DFT results

optB88-vdW on rev-vdW-DF2 geometries gives an ordered monolayer of the thiol C18H38S (R-SH → RS* + H*, R = octadecyl, H* on a surface anion) on bare RuO2(110) surface (Γ = 3.4 molecules nm⁻², 2/cell) (remark: not checked against measurements; r2SCAN+rVV10's magnetism here may be an artefact; noisy by about 0.05 eV) a work function Φ of the uncoated substrate of 5.76 eV. optB88-vdW on rev-vdW-DF2 geometries predicts that an ordered monolayer of the sulfonic acid C6H6O3S (R-SO3H → RSO3* + ½ H2, R = phenyl) on bare Rh(111) (3.22 molecules per nm², 1 per cell) (remark: not checked against measurements; noisy by about 0.05 eV) has a work function Φ of the uncoated substrate of 5.47 eV. optB88-vdW on rev-vdW-DF2 geometries predicts that an ordered monolayer of the amine C12H27N (R-NH2 → RNH2*, R = dodecyl) on pristine (0001) facet of Ti (Γ = 4.49 molecules nm⁻², 1/cell) (remark: not checked against measurements; r2SCAN+rVV10's magnetism here may be an artefact; noisy by about 0.05 eV) has a work function Φ of the uncoated substrate of 4.58 eV. rev-vdW-DF2 gives an ordered monolayer of C6H6O (R-OH → RO* + ½ H2, R = phenyl) on pristine (111) facet of Al (Γ = 3.63 molecules nm⁻², 1/cell) (remark: not checked against measurements) a work function Φ of the uncoated substrate of 4.25 eV. optB88-vdW on rev-vdW-DF2 geometries predicts that an ordered monolayer of the thiol C6H6S (R-SH → RS* + ½ H2, R = phenyl) on pristine (110) facet of Nb (Γ = 3.72 molecules nm⁻², 2/cell) (remark: not checked against measurements; noisy by about 0.05 eV) has a work function Φ of the uncoated substrate of 4.70 eV. rev-vdW-DF2 predicts that an ordered monolayer of the thiol C18H38S (R-SH → RS* + ½ H2, R = octadecyl) on bare tetragonal W2N(001), of the β-Mo2N type (5.46 molecules per nm², 1 per cell) (remark: not checked against measurements) has a work function Φ of the uncoated substrate of 4.23 eV. optB88-vdW on rev-vdW-DF2 geometries predicts that an ordered monolayer of the thiol C18H38S (R-SH → RS* + ½ H2, R = octadecyl) on pristine (110) facet of Ta (Γ = 3.72 molecules nm⁻², 2/cell) (remark: not checked against measurements; noisy by about 0.05 eV) has a work function Φ of the uncoated substrate of 4.99 eV. optB88-vdW on rev-vdW-DF2 geometries gives an ordered monolayer of the phosphonic acid C10H6F17O3P (R-PO(OH)2 → RPO3H* + ½ H2, R = 1H,1H,2H,2H-perfluorodecyl) on bare RuAl(110) surface (Γ = 2.28 molecules nm⁻², 2/cell) (remark: not checked against measurements; r2SCAN+rVV10's magnetism here may be an artefact; noisy by about 0.05 eV) a work function Φ of the uncoated substrate of 4.93 eV. r²SCAN+rVV10 on rev-vdW-DF2 geometries predicts that an ordered monolayer of the carboxylic acid C12H25NO2 (R-COOH → RCOO* + ½ H2, R = 11-aminoundecyl) on pristine (111) facet of Ir (Γ = 4.49 molecules nm⁻², 2/cell) (remark: not checked against measurements) has a work function Φ of the uncoated substrate of 5.64 eV.